Computed values

HCN* dissociation to CH* + N* on Si-terminated PtSi(011) (cell axes ordered b < a < c) by rev-vdW-DF2 (remark: this method missed its lab check; the surface itself rearranges; a much lower path may exist) → activation barrier from the adsorbed reactant 2.12 eV, energy of the transition state relative to the gas-phase reactant 0.95 eV
the reaction C2* → 2 C* on Cu(111) by rev-vdW-DF2 (remark: this method missed its lab check; only an estimate, as no saddle converged; the top lies below the separated reactants or products) → activation barrier from the adsorbed reactant 2.65 eV
CH3Cl* → CH3* + Cl* on the N-terminated ε-TaN(10-11) surface by optB88-vdW//rev-vdW-DF2 (remark: the same calculation in rev-vdW-DF2 missed its lab check) → activation barrier from the adsorbed reactant 0.19 eV, energy of the transition state relative to the gas-phase reactant -1.00 eV
reaction Rh(CH3C(O)CHC(CH2)O)(acac)* → Rh(acac)* + CH3C(O)CHC(CH2)O* on Rh(111) precovered with 2.5 I per nm², 1.57 nm² cell, acac: acetylacetonate by rev-vdW-DF2 (remark: this method missed its lab check on clean surfaces' barriers; DFT didn't follow the whole path) → activation barrier from the adsorbed reactant 1.38 eV, reverse activation barrier from the separately adsorbed products 0.90 eV
surface reaction CHCHCC_ads → CHCHC_ads + C_ads at the Al-terminated (110) surface of Al3Ti by rev-vdW-DF2 (remark: this method missed its lab check) → activation barrier from the adsorbed reactant 1.31 eV
surface reaction cyclo[C(CHC)CHCHCHCH](ads) → cyclo[C(CHC)CCHCHCH](ads) + H(ads) on Ru(0001) by rev-vdW-DF2 (remark: this method missed its lab check) → activation barrier from the adsorbed reactant 1.23 eV
I abstraction from adsorbed cyclo[C(CH2CH3)(SiI3)CHCHCHCH] giving adsorbed cyclo[C(CH2CH3)(SiI2)CHCHCHCH] and adsorbed I on Ru/Si-terminated CsCl-type RuSi(110) by rev-vdW-DF2 (remark: this method missed its lab check) → activation barrier from the adsorbed reactant 0.39 eV, energy of the transition state relative to the gas-phase reactant -1.03 eV
reaction Ir(cod)(Cp)* → Ir(cyclo[CCH2CH2CHCHCH2CH2CH])(Cp)* + H* on Ir(211), cod: 1,5-cyclooctadiene by RPBE//rev-vdW-DF2 → activation barrier from the adsorbed reactant 0.36 eV, energy of the transition state relative to the gas-phase reactant 0.43 eV
bond-breaking step that turns adsorbed CH3N(CH2)CH2CH2N(CH3)CH3 into adsorbed CH3N(CH2)CH2CHN(CH3)CH3 plus hydrogen adatom on Co/Si-terminated CoSi(100) by RPBE//rev-vdW-DF2 → activation barrier from the adsorbed reactant 1.03 eV
B–N bond cleavage in adsorbed BN, leaving B* and N*, on NiSi(111) with mixed Ni/Si termination by rev-vdW-DF2 (remark: this method missed its lab check; the barrier may be far too high, as the path may not begin at the reactant's lowest pose) → activation barrier from the adsorbed reactant 1.57 eV
elementary step *AlH(N(CH3)2) → *Al(N(CH3)2) + *H on the Al/Rh termination of RhAl(110) by RPBE//rev-vdW-DF2 → activation barrier from the adsorbed reactant 0.03 eV
reaction cyclo[CH2CH2CH2CH2CH]* → cyclo[CH2CH2CH2CHCH]* + H* on Al-terminated γ-TiAl(110) by rev-vdW-DF2 (remark: this method missed its lab check) → activation barrier from the adsorbed reactant 0.82 eV
dissociation of surface-bound cyclo[CH(SiI2)CHCHCHCH] into cyclo[CH(SiI)CHCHCHCH]* and I* on TaSi2(10-12) terminated by Si by r2SCAN+rVV10//rev-vdW-DF2 (remark: the same calculation in rev-vdW-DF2 missed its lab check; the surface itself rearranges) → activation barrier from the adsorbed reactant 0.15 eV
reaction CN* → C* + N* on Mo/N-terminated β-Mo2N(001) by rev-vdW-DF2 (remark: this method missed its lab check; a lower path, on which other bonds change too, may exist) → activation barrier from the adsorbed reactant 1.95 eV
CH3NH(ads) → CH3(ads) + NH(ads) on Mo(111) by RPBE//rev-vdW-DF2 → activation barrier from the adsorbed reactant 1.64 eV
reaction NiCp2* → Ni(cyclo[CCHCHCHCH])(Cp)* + H* on Si-terminated NiSi2(111) by rev-vdW-DF2 (remark: this method missed its lab check) → activation barrier from the adsorbed reactant 1.10 eV, energy of the transition state relative to the gas-phase reactant -0.13 eV
the reaction Ni(CH2CHCH2)2* → Ni(CH2CHCH2)* + CH2CHCH2* on Al/Ni-terminated NiAl(110) by r2SCAN+rVV10//rev-vdW-DF2 (remark: the same calculation in rev-vdW-DF2 missed its lab check) → activation barrier from the adsorbed reactant 0.22 eV, energy of the transition state relative to the gas-phase reactant -0.87 eV
HN(CH3)2(ads) → N(CH3)2(ads) + H(ads) on C54-TiSi2(131) (Si/Ti termination, a < b < c) by RPBE//rev-vdW-DF2 → activation barrier from the adsorbed reactant 1.00 eV, energy of the transition state relative to the gas-phase reactant 0.06 eV
the reaction CH3* → CH2* + H* on Al-terminated RuAl(100) precovered with 5.6 CH3 per nm², 1.07 nm² cell by RPBE//rev-vdW-DF2 (remark: the layer rearranges into a higher form than its reference, and a lower one may exist) → activation barrier from the adsorbed reactant 1.79 eV
reaction Al(Me-amd)(CH3)* → Al(Me-amd)* + CH3* on Al-terminated θ-CuAl2(001), Me-amd: N,N'-dimethylacetamidinate by optB88-vdW//rev-vdW-DF2 (remark: the same calculation in rev-vdW-DF2 missed its lab check; the barrier may be too low, as DFT didn't follow the whole path) → activation barrier from the adsorbed reactant 1.34 eV
splitting of surface-bound H2O into adsorbed OH and one hydrogen adatom on the silicon-terminated (112) face of tetragonal MoSi2 precovered with 12.1 oxygen atoms per square nanometer, A = 1.24 nm² by r2SCAN+rVV10//rev-vdW-DF2 (remark: the same calculation in rev-vdW-DF2 missed its lab check on clean surfaces' barriers; the surface itself rearranges; the layer has a lower arrangement that the search missed; may include a further rebuilding of the surface) → activation barrier from the adsorbed reactant 0.61 eV
Si(CH3)2(OH)(ads) → Si(CH3)(OH)(ads) + CH3(ads) on W(110) by optB88-vdW//rev-vdW-DF2 (remark: the same calculation in rev-vdW-DF2 missed its lab check) → activation barrier from the adsorbed reactant 0.60 eV
bond-breaking step that turns adsorbed CH3CH into adsorbed CH3C plus hydrogen adatom on Al/Ir-terminated IrAl(110) by RPBE//rev-vdW-DF2 → activation barrier from the adsorbed reactant 0.66 eV
the reaction AlClI2* → AlClI* + I* on Al/Sc-terminated Al3Sc(111) by optB88-vdW//rev-vdW-DF2 (remark: the same calculation in rev-vdW-DF2 missed its lab check) → activation barrier from the adsorbed reactant 0.10 eV, energy of the transition state relative to the gas-phase reactant -2.25 eV
bond-breaking step that turns adsorbed Ti(NH)Br4 into adsorbed Ti(NH)Br3 plus bromine adatom on N/Ti-terminated TiN(100) by r2SCAN+rVV10//rev-vdW-DF2 (remark: the same calculation in rev-vdW-DF2 missed its lab check) → activation barrier from the adsorbed reactant 0.39 eV
the reaction CH3CH2CH2C* → CH3CH2CHC* + H* on Co(0001) by optB88-vdW//rev-vdW-DF2 (remark: the same calculation in rev-vdW-DF2 missed its lab check) → activation barrier from the adsorbed reactant 0.62 eV
SiH(CH3)2(ads) → SiHCH3(ads) + CH3(ads) on Ni(111) by RPBE//rev-vdW-DF2 → activation barrier from the adsorbed reactant 0.77 eV
formation of surface-bound ethylcyclopentadienyl and SiCl from adsorbed cyclo[C(CH2CH3)(SiCl)CHCHCHCH] on the Si termination of CoSi2(111) by rev-vdW-DF2 (remark: this method missed its lab check) → activation barrier from the adsorbed reactant 0.90 eV
surface reaction cyclo[CH(SiI)CHCHCHCH](ads) → Cp(ads) + SiI(ads) on Si-terminated MnP-type RhSi(011) (b < a < c setting) by optB88-vdW//rev-vdW-DF2 (remark: the same calculation in rev-vdW-DF2 missed its lab check; further bonds break past the saddle) → activation barrier from the adsorbed reactant 0.72 eV